Calculated properties

Task: estimate the r²SCAN result for rhombohedral Li4Pa3PuS8 (space group R-3m, no. 166).
Answer: enthalpy of formation -1.8 eV per atom

Q: What does r²SCAN+rVV10 give for rhombohedral RbPuSeS (space group R3m, no. 160)?
A: The ⟨V_Bader⟩(Rb) is 28.5 Å3, the ⟨V_Bader⟩(Pu) is 21.3 Å3, the ⟨V_Bader⟩(Se) is 36.6 Å3 and the ⟨V_Bader⟩(S) is 34.0 Å3.

Task: estimate the r²SCAN result for tetragonal Cs2KMg2H7 (space group I4/mmm, no. 139).
Answer: electron band mass 1.00 m0

Q: What does r²SCAN+rVV10 give for monoclinic C12H20N2O (space group P2_1, no. 4)?
A: The volume is 8 A^3/atom.

Q: What does r²SCAN+rVV10 give for orthorhombic Ba2LaInS5 (space group Cmc2_1, no. 36)?
A: The principal component of the electric field gradient at the lanthanum site is -4.67 ×10²¹ V/m², the asymmetry parameter of the electric field gradient at La is 0.84, the La NQCC (absolute value) is 23.3 MHz, the highest NQR transition frequency for La is 4.61 MHz, the principal component of the electric field gradient at the indium site is 11.5 ×10²¹ V/m² and the asymmetry parameter of the electric field gradient at In is 0.74.

Task: estimate the r²SCAN result for tetragonal BaHg2F8 (space group I422, no. 97).
Answer: minimum Hg–F interatomic distance 2.05 Å and minimum Ba–F interatomic distance 2.67 Å

Task: estimate the r²SCAN shifted to the HSE06 gap result for monoclinic Ca(OH)At (space group C2/m, no. 12).
Answer: energy at which direct absorption first reaches 1 per micrometre 3.74 eV, calculated blueshift of the absorption onset from the bandgap 0.30 eV, energy at which direct absorption first reaches 10 per micrometre 4.69 eV, α at 589 nm (direct transitions only) 0.00 per μm and ideal solar cell efficiency η (thickness L = 0.5 μm, direct absorption) 0.4 %

Q: What does r²SCAN give for Sc6Ni2Sn (space group Immm)?
A: The volume is 20 A^3/atom.

Task: estimate the r²SCAN result for NaMgRuCl6 (space group P-31c).
Answer: ⟨V_Bader⟩(Na) 9.5 Å3, ⟨V_Bader⟩(Mg) 5.5 Å3, ⟨V_Bader⟩(Ru) 13.5 Å3 and ⟨V_Bader⟩(Cl) 29.8 Å3

Task: estimate the r²SCAN result for monoclinic Y2GaSn2 (space group C2/m, no. 12).
Answer: minimum Ga–Sn interatomic distance 2.68 Å and minimum Y–Ga interatomic distance 2.92 Å

Q: What does r²SCAN give for cubic Ba2ZrTcO6 (space group Fm-3m, no. 225)?
A: The average Ba Bader charge is 1.58 e, the average Zr Bader charge is 2.60 e, the average Tc Bader charge is 2.12 e and the average O Bader charge is -1.31 e.

Q: What does r²SCAN give for cubic SrCa3Ni (space group Pm-3m, no. 221)?
A: The minimum Ca–Ni interatomic distance is 2.83 Å and the minimum Sr–Ca interatomic distance is 4.00 Å.